Computed values

Al4TeSeS2 (space group P3m1), (0001) in-plane biaxial strain of +1.5% by PBE+D3 (remark: without LO-TO splitting) -> highest phonon wavenumber at q = 0 (without LO–TO splitting) 459 cm-1
HfSiC<sub>2</sub> (space group #186) by TPSS (remark: doubtful: it includes the strain energy of another functional's geometry) -> E<sub>form</sub> -0.14 eV atom⁻¹